{"formula": "CsLiPbF6", "sg": "No. 149", "xc": "DFT (PBEsol)", "C33 [GPa]": 33.55, "C44 [GPa]": 10.34, "Poisson's ratio from the Hill-averaged bulk and shear moduli": 0.317, "longitudinal acoustic velocity (polycrystalline average) [km/s]": 2.816, "aggregate shear-wave velocity VS [km/s]": 1.457, "Debye temperature from elastic constants [K]": 181.6}
{"formula": "Ag2AsS3", "sg": "No. 44", "case": "-4.5% equibiaxial strain in (100)", "xc": "r2SCAN meta-GGA", "volume per atom [Å³ per atom]": 21}
{"formula": "Cd4SbAsI2", "sg": "I-4", "xc": "PET-OMat-S (machine-learned potential)", "E_form [eV per atom]": -0.3}
{"formula": "CdZn3TeSe3", "sg": "No. 6", "xc": "rSCAN", "theoretical min. direct gap [eV]": 1.206}